Within DFT-r2SCAN, the N interstitial in alpha-quartz O2Si (lowest formation energy configuration for each q) (remark: not checked against measurements) is found to have a (+1/0) donor level above the valence band of 1.45 eV, a pressure coefficient of the (+1/0) transition level relative to the valence band maximum of 23 meV/GPa and a d(E_C − E_T)/dp, +1/0 level of 71 meV/GPa.